DFT results

* InGaZnO4 in a low-density amorphous state at 5.53 g/cm³, H atom (neighbours Zn at 1.66 Å (which has 3 O), Ga at 1.71 Å (4 O); nearest O at 2.45 and 2.51 Å) at an O vacancy holding one H (charge -1; as H on metal; the missing O was bonded to 1 In, 1 Ga and 2 Zn; nearest metals Zn at 1.9 Å, Ga at 1.9 Å, In at 2.3 Å, Zn at 2.4 Å and Ga at 3.5 Å): LAK on r2SCAN geometries (remark: such values missed their lab check, which had only other elements; a learned potential made the glass; it may ionize in a larger cell; metals trap two of the electrons, and in HSE06 such forms are almost never as stable as charge +1) ²H quadrupolar coupling constant (C_Q) 0.093 MHz, asymmetry parameter of the nuclear quadrupole interaction 0.09
* loss of one F atom from adsorbed SiF2I2 to the surface, forming SiFI2* and F*, on Si-terminated MoSi2(112) in the tetragonal phase: harmonic transition-state theory on optB88-vdW//rev-vdW-DF2 (remark: the same calculation in rev-vdW-DF2 missed its lab check on barriers) log10 of the forward rate constant in s⁻¹ at 200 °C 4.7, log10 of the forward rate constant in s⁻¹ at 300 °C 6.1, log10 of the forward rate constant in s⁻¹ at 400 °C 7.2, log10(k_rev/s⁻¹) at 300 °C, per site at unit coverages -4.6, reactive sticking coefficient at 300 °C (log10) -5.5
* amorphous SiO2 with 4.1 OH per nm², C atom (in a molecule with no bond to the surface; bonded to N and 3 C; one of 2 alike) of intact adsorbed SiH2(NHtBu)2, coverage 0.69 per nm²: HSE06 ΔSCF on r2SCAN+rVV10 geometries (remark: its lab check passed, but had no case like this; one small patch, and a learned potential made the glass; the surface is metastable, as it has a lower form) C 1s binding energy (referenced to the vacuum level of the adsorbate-free surface, calibrated to one measured line) 291.10 eV
* interstitial aluminum impurity in amorphous hydrogenated silicon-rich nitride (SiN:H, 13% H), Fermi level at mid-gap: DD-PBE0 on r2SCAN geometries (remark: not checked against measurements; the glass is a bond-switching model) energetically favoured charge state 1 e
* adsorbate-free Ge(001)-(2×1), reaction BH3(g) → BH2* + H* (dissociative adsorption; BH2 goes to the B atom and H to the Ge atom) at the two atoms of one dimer (bare Ge and bare B), 2.56 nm² cell: rev-vdW-DF2//r2SCAN+rVV10 (remark: not checked against measurements) adsorption energy before reaction (negative if bound) -1.89 eV, energy of the product relative to the separated reactants -1.40 eV
* pseudomorphic Os film on Mg(0001): r2SCAN+rVV10 lattice mismatch strain with respect to the film's own hcp (0001) (positive for a film in tension) 16.3 %
* clean CoSi2(111) with the surface stacking sequence Si/Co/Si, B atom (bonded to 3 Cl, and to Co of the surface) of intact adsorbed BCl3, coverage 0.91 per nm²: r2SCAN+rVV10 (remark: at best metastable, as a reacted form is lower) d_min(B–Cl) 1.95 Å, longest B–Cl bond 1.96 Å, B(adsorbate)-Co(surface) bond distance 2.01 Å, height z (z = 0 at the top heavy atom of the adsorbate-free surface) 1.4 Å
* the gas-phase dissociative ionization e⁻ + RuCl3(NH2) → RuCl3⁺ + NH2 + 2 e⁻: B2GP-PLYP-D3(BJ)//ωB97X-D3(BJ) (remark: not checked against measurements) thermodynamic threshold energy at 0 K 11.98 eV
* (100) silicon substrate, originally bare with buckled dimers in a p(2×2) pattern, that has taken up 3.4 × 10¹⁴ HCl/cm², recoil ejection of Cl from the surface, kick along the outward normal to the Cl atom, which has 1 Cl-Si bond to the surface and is outermost, 1.18 nm² cell at 0 K: PBEsol on r2SCAN geometries (remark: the same calculation in r2SCAN missed its lab check on differences between elements' cohesive energies) unrelaxed binding energy of Cl (cost of removal as a neutral atom, all atoms fixed) 4.38 eV
* Si2Cl6 on an otherwise clean Rh(111) surface, coverage 1.01 per nm², intact: rev-vdW-DF2 (remark: the same calculation in r2SCAN+rVV10 missed its lab check; at best metastable, as a reacted form is lower in r2SCAN+rVV10) E_ads (negative for stable adsorption) -0.74 eV
* gas-phase dissociative ionization e⁻ + GaH3(OMe2) → GaH2(OMe2)⁺ + H + 2 e⁻: B2GP-PLYP-D3(BJ)//ωB97X-D3(BJ) (remark: not checked against measurements) thermodynamic threshold energy at 0 K 8.84 eV
* amorphous phase of In-Ga-Zn-O with 2:1:1 cation stoichiometry, O atom (bonded to 3 Ga and 1 Zn; to 2 Ga and 1 Zn without the defect; 2.48 Å from the defect) at an O vacancy holding two H (charge 0; as two H on metals; the missing O was bonded to 1 In, 1 Ga and 2 Zn; nearest metals In at 1.9 Å, Ga at 2.0 Å, Zn at 2.1 Å, Zn at 2.2 Å and Zn at 3.6 Å): HSE06 on r2SCAN geometries (remark: such values missed their lab check; a learned potential made the glass) C_Q (e²qQ/h) of ¹⁷O 3.99 MHz